Calculated properties

We ran optB88-vdW//r²SCAN+rVV10 on an inhibitor layer of aniline (bound by aniline → C6H6N* + H*, opening a bond of the surface) on Si-CH3-terminated amorphous SiO2 (4.1 groups per nm²) (surface cell area 1.45 nm²) (remark: r2SCAN+rVV10 missed its lab check on layers' densities and losses; one patch of a glass that a learned potential made; sensitive to the site; the slab may have a lower form; this layer may not form) and found that its reaction energy per molecule for raising the grafting density from 0 to 0.7 nm⁻² is -1.42 eV, its reaction energy per molecule for raising the grafting density from 0.7 to 1.4 nm⁻² is -0.81 eV, its reaction energy per molecule for raising the grafting density from 1.4 to 2.1 nm⁻² is -0.71 eV, its reaction energy per molecule for raising the grafting density from 2.1 to 2.8 nm⁻² is -0.29 eV and its reaction energy per molecule for raising the grafting density from 2.8 to 3.4 nm⁻² is 0.41 eV.
We ran r²SCAN+rVV10 on rev-vdW-DF2 geometries on an ordered monolayer of the alcohol C18H38O (R-OH → RO* + H*, R = octadecyl, H* on a surface anion) on bare monoclinic HfO2(001) (remark: not checked against measurements; a small difference, which magnifies errors) and found that its ΔE per added molecule (2.53 → 3.79 molecules/nm², ΔE < 0 favorable) is -3.8 eV.
When an inhibitor layer of N,N-dimethylaniline (bound by PhNMe2 → C8H10N* + ½ H2) on clean copper (111) surface (surface cell area 1.48 nm²) is calculated with r²SCAN+rVV10 (remark: this method missed its lab check on layers' densities and losses; the full layer is unfavourable at 200 °C and 100 Pa; this layer may not form), the reaction energy per molecule for raising the grafting density from 1.3 to 2 nm⁻² is -0.10 eV and the reaction energy per molecule for raising the grafting density from 2 to 2.7 nm⁻² is 0.32 eV.
When an ordered monolayer of the thiol C11H25NS (R-SH → RS* + H*, R = 11-aminoundecyl, H* on a surface anion) on bare (0001)-oriented α-Al2O3 substrate is calculated with rev-vdW-DF2 (remark: not checked against measurements; a small difference, which magnifies errors), the ΔE per added molecule (2.56 → 3.41 molecules/nm², ΔE < 0 favorable) is -2.3 eV and the ΔE per added molecule (3.41 → 5.11 molecules/nm², ΔE < 0 favorable) is -2.3 eV.
We ran rev-vdW-DF2 on an ordered monolayer of the carboxylic acid C19H38O2 (R-COOH → RCOO* + ½ H2, R = octadecyl) on bare W(110) (remark: not checked against measurements; a small difference, which magnifies errors; at one density or more, a carboxylate has bent over, and binds through its carbon too) and found that its ΔE per added molecule (3.54 → 4.04 molecules/nm², ΔE < 0 favorable) is -2.0 eV.
When an inhibitor layer of 1-hexyne (bound by BuCCH → C6H9* + ½ H2) on clean molybdenum (110) surface (surface cell area 1.54 nm²) is calculated with RPBE//r²SCAN+rVV10 (remark: r2SCAN+rVV10 missed its lab check on layers' densities and losses), the reaction energy per molecule for raising the grafting density from 0 to 0.7 nm⁻² is -2.33 eV, the reaction energy per molecule for raising the grafting density from 0.7 to 1.3 nm⁻² is -2.46 eV, the reaction energy per molecule for raising the grafting density from 1.3 to 2 nm⁻² is -2.25 eV, the reaction energy per molecule for raising the grafting density from 2 to 2.6 nm⁻² is -1.87 eV, the reaction energy per molecule for raising the grafting density from 2.6 to 3.3 nm⁻² is -1.96 eV and the reaction energy per molecule for raising the grafting density from 3.3 to 3.9 nm⁻² is -1.65 eV.
When an ordered monolayer of the amine C6H7N (R-NH2 → RNH2*, R = phenyl) on bare Ru(0001) substrate is calculated with rev-vdW-DF2 (remark: not checked against measurements; a small difference, which magnifies errors), the ΔE per added molecule (3.17 → 3.97 molecules/nm², ΔE < 0 favorable) is -0.8 eV.